Calculated properties

| formula | symmetry | system | method | conduction-band effective mass [m0] |
|---|---|---|---|---|
| SnO | Pmn21 | -1.5% biaxial strain in the (100) plane | r²SCAN+D3(BJ) | 0.33 |
| lithium bismuth niobium oxide LiBi4Nb3O14 | C2/c, #15 | - | DFT (PBEsol) | 1.22 |
| orthorhombic AgCNS | Pnnm | - | r2SCAN meta-GGA | 0.82 |
| Cd2GeSiN4 | I-42m, #121 | - | TASK | 0.20 |